Q: What does r2SCAN give for Hf on Si's site paired with one Si vacancy in HfSi2 (Cmcm) (remark: this method missed its lab check on diffusion in compounds)?
A: The effective E<sub>f</sub> of the defect in stoichiometric material at 300 °C is 4.07 eV.

Task: estimate the ωB97M-V//ωB97X-D3(BJ) result for gaseous RuOI⁻ (quintet, anion of: iodooxoruthenium).
Answer: triplet–quintet electronic energy gap, E(triplet) − E(quintet) 0.28 eV

Task: estimate the r2SCAN-D4/SMD//B3LYP-D4 result for the aqueous oxidation of the Si-H bond of Si-H on the dimer of a nine-atom cage cut from Si(100) and capped with H (a cluster model of silicon) by H2O2 (3 further explicit waters, etchant at 1 mol/L, multistep oxidation) (remark: this method missed its lab check).
Answer: Gibbs free energy of association of the separated reactants into the reactant complex at 25 °C 25.4 kJ mol⁻¹, free energy of TS1 with respect to the isolated reactants at 25 °C (Si–O formation with 2 H transfers) 92.5 kJ mol⁻¹, Gibbs free energy of the intermediate (adduct) relative to the separated reactants at 25 °C 89.4 kJ mol⁻¹, ΔG(TS2) vs. separated reactants (H–O forming, Si–H and O–O breaking, 25 °C) 95.5 kJ mol⁻¹ and relative Gibbs energy of the post-reaction complex (25 °C, separated reactants as zero) -384.3 kJ mol⁻¹

Task: estimate the a collision-limit estimate on ωB97M-V//PBE0-D3(BJ) result for the gas-phase reaction Zn(OiPr)2 → Zn(OiPr) + OiPr (remark: not checked against measurements).
Answer: log10(k∞,max/s⁻¹) at 200 °C -19.6, log10(k∞,max/s⁻¹) at 300 °C -12.7 and log10(k∞,max/s⁻¹) at 400 °C -7.8